DFT results

| Formula | Space group | System | Method | Remark | Result |
|---|---|---|---|---|---|
| ScPdAuAg | I-4m2 | (100) surface plane, 8.0 Å film | HSE06 | - | calculated band gap 0.00 eV |
| SnSi5N8 | Pm | B-for-Si substitution (BSi) (site 5 of 5), 1 in 10 | r2SCAN | doubtful | largest spin moment on one atom 0.501 μB |
| Mg3Pb4Se7 | C2/m | neutral Mg vacancy (VMg) (site 1 of 2), 42-atom cell, from the pure elements | PET-OMAD-S (machine-learned potential) | - | defect formation energy 2.62 eV |
| Sn2OF5 | C2/m | - | DD-r2SCANH | - | calculated widest gap near the Fermi level 5.032 eV; calculated gap between filled and empty levels 5.032 eV |
| Ta5VPt2 | P-4m2 | - | r2SCAN | - | density of states within about 0.4 eV of the Fermi level 0.840 states/eV per atom; spin polarisation near the Fermi level 11.74 %; largest spin moment on one atom 1.220 μB |
| Ca2Pd2Bi | C2/c | - | BLYP | - | density of states within about 0.2 eV of the Fermi level 0.461 states/eV per atom |
| SrNiSi2 | R-3m | (10-10) surface plane, 5.6 Å film | TM | doubtful: it includes the strain energy of another functional's geometry | surface energy 1.50 J/m2 |
| Zr8Al4CN3 | P-3m1 | Si-for-Al substitution (SiAl) (site 2 of 2), 1 in 12 | PBEsol | - | density of states within about 0.4 eV of the Fermi level 0.377 states/eV per atom |